- Mn2CoFe3 (P-3m1): DFT-PBEsol density 8.646 g/cm³, mean distance to the nearest neighbour 2.396 Å, lattice constant a 3.935 Å, lattice constant c 4.818 Å, mean distance from Co to its 8 nearest neighbours 2.408 Å, mean distance from Mn to its 8 nearest neighbours 2.410 Å
- SbP3S6 (Pmc21): r2SCAN+D3(BJ) density 3.130 g/cm³, mean distance to the nearest neighbour 2.205 Å, lattice constant a 3.439 Å, lattice constant b 11.17 Å, lattice constant c 11.24 Å, mean distance from Sb to its 3 nearest neighbours 2.612 Å
- Fe2Hf11Ni2Zr (Amm2, no. 38): DFT-PBEsol density 13.05 g/cm³, mean distance to the nearest neighbour 2.791 Å, lattice constant a 6.305 Å, lattice constant b 6.306 Å, lattice constant c 14.61 Å, mean distance from Hf to its 4 nearest neighbours 2.806 Å
- Al10Co3NiTi2 (Amm2, no. 38): DFT-r2SCAN density 4.608 g/cm³, mean distance to the nearest neighbour 2.475 Å, lattice constant a 5.493 Å, lattice constant b 5.494 Å, lattice constant c 14.35 Å, mean distance from Ni to its 12 nearest neighbours 2.561 Å
- C5MoTi3V (Cm, no. 8): DFT-r2SCAN density 5.896 g/cm³, mean distance to the nearest neighbour 2.109 Å, lattice constant a 9.583 Å, lattice constant b 4.297 Å, lattice constant c 6.768 Å, β of the conventional cell 134.9 °
- AlGaN10Sc6Y2 (C2, no. 5): DFT-HSE06 density 4.905 g/cm³, mean distance to the nearest neighbour 2.196 Å, lattice constant a 5.572 Å, lattice constant b 15.92 Å, lattice constant c 5.572 Å, β of the conventional cell 110.4 °
- Sc3BiSe4S2 (P21/m): DFT-r2SCAN density 5.194 g/cm³, mean distance to the nearest neighbour 2.675 Å, lattice constant a 11.21 Å, lattice constant b 3.928 Å, lattice constant c 11.22 Å, β of the conventional cell 110.5 °
- Ru2Si4Ti3V (Amm2, no. 38): DFT-r2SCAN density 5.892 g/cm³, mean distance to the nearest neighbour 2.440 Å, lattice constant a 3.830 Å, lattice constant b 8.739 Å, lattice constant c 8.573 Å, mean distance from Ti to its 15 nearest neighbours 2.907 Å
- S3Ta4Te5 (Pm, no. 6): rev-vdW-DF2 density 8.393 g/cm³, mean distance to the nearest neighbour 2.596 Å, lattice constant a 6.075 Å, lattice constant b 3.546 Å, lattice constant c 13.65 Å, β of the conventional cell 101.1 °
- Ga2Li2SSe3 (C2, no. 5): DFT-HSE06 density 3.895 g/cm³, mean distance to the nearest neighbour 2.376 Å, lattice constant a 12.12 Å, lattice constant b 5.824 Å, lattice constant c 5.760 Å, β of the conventional cell 117.7 °
- SnCd2HgSe4 (I-4): DFT-HSE06 density 5.690 g/cm³, mean distance to the nearest neighbour 2.703 Å, lattice constant a 6.319 Å, lattice constant c 12.57 Å, mean distance from Hg to its 4 nearest neighbours 2.698 Å, mean distance from Cd to its 4 nearest neighbours 2.676 Å
- VMoSiGe3 (Cm): DFT-r2SCAN density 7.592 g/cm³, mean distance to the nearest neighbour 2.618 Å, lattice constant a 8.089 Å, lattice constant b 4.613 Å, lattice constant c 9.212 Å, β of the conventional cell 90.10 °